Task: estimate the r2SCAN result for Zr2Cr2Ge2C (C2/m, No. 12).
Answer: mean Bader charge (Zr) 1.65 e, mean Bader charge (Cr) 0.54 e, mean Bader charge (Ge) -1.24 e and mean Bader charge (C) -1.91 e